Crystal & Space group & Theory & Second-order elastic constant C44 [GPa] & Isotropic Poisson ratio (VRH) & Longitudinal sound velocity v_l (polycrystalline) [km/s] & Speed of sound (shear waves, polycrystal) [km/s] & θ_D from the mean sound velocity [K] \\
\hline
CuAuPt2 & P4/mmm, #123 & MACE-MPA-0 (machine-learned potential) & 64.50 & 0.375 & 3.682 & 1.648 & 222.8 \\
Ti2Ag2C & R-3m & MACE-MPA-0 (machine-learned potential) & 37.64 & 0.321 & 4.754 & 2.441 & 329.1 \\
BaGeF & R-3m, #166 & SevenNet-0 (machine-learned potential) & 16.38 & 0.360 & 3.858 & 1.804 & 205.6 \\
MoV2TiN4 & P3m1, #156 & PET-OMat-S (machine-learned potential) & 224.1 & 0.211 & 9.552 & 5.780 & 905.4 \\